Calculated properties

Calculations on rhombohedral Bi1 Cs3 Cu1 Rb2 Sb1 (R3m) with PBEsol (remark: doubtful) yield a static permittivity of 14.9.
Calculations on monoclinic Hf6 N5(110) surface (C2/m) (13.7 Å thick layer) with r2SCAN+rVV10 (remark: doubtful: it includes the strain energy of another functional's geometry) yield a surface energy of 2.70 J/m2.
With PET-OMat-S (machine-learned potential), we obtain for tetragonal Co1 Mo4 Nb5 (P4/mmm) a bulk modulus of 204 GPa.
With MS-B86bl, we obtain for the (100) surface of LaIr2Al2 (P4/nmm) (10.7 Å film) a work function of 3.81 eV.
Calculations on a neutral Ca vacancy (site 3 of 4) in Ca7Sn2GeN2 (Cmmm) (24-atom cell) with r2SCAN yield a mean outward shift of the defect site's first shell of neighbours of 0.141 Å and a largest shift of a host atom of 0.474 Å.
Calculations on a scandium dopant on a lanthanum site (Sc_{La}) in cubic La1 O6 Os1 Rb2 (Fm-3m) (1 of 4 replaced) with AM05 (remark: doubtful: it includes the strain energy of another functional's geometry) yield a substitution energy of 0.82 eV.
Calculations on rhombohedral Ga2 S1 Se1 (R3m) with r2SCAN+D3(BJ) yield a volume of 22.9 Å³/atom.
With r2SCAN, we obtain for a neutral silver-on-aluminum antisite defect (Ag_{Al}) (site 1 of 2) in orthorhombic Ag1 Al3 Sc4 (Pmmm) (supercell of 32 atoms) a mean outward shift of the defect site's first shell of neighbours of -0.002 Å and a largest shift of a host atom of 0.028 Å.
With MACE-MPA-0 (machine-learned potential), we obtain for a neutral manganese-on-copper antisite defect (Mn_{Cu}) (next to 8 Al and 6 Cu) in tetragonal Al4 Cu3 Mn1 (P4/mmm) (32-atom cell, chemical potentials of the pure elements) a defect formation energy of -0.51 eV.
With LDA, we obtain for the neutral iridium vacancy (V_{Ir}) in rhombohedral Al1 F6 Ir1 (R-3) (32-atom cell, chemical potentials of the pure elements) (remark: doubtful: it includes the strain energy of another functional's geometry) a defect formation energy of 3.40 eV.
Calculations on monoclinic Bi2 F1 In1 O4(010) surface (C2/m) (3.4 Å thick layer) with HSE06 yield a mean distance to the nearest neighbour of 2.077 Å, a distance between the film's outermost nuclei of 2.291 Å and a shortest distance between two atoms of 2.037 Å.
Calculations on the (001) surface of Mn6FeCo5 (Immm) (17.8 Å film) with PET-OMat-S (machine-learned potential) yield a surface energy of 2.38 J/m2.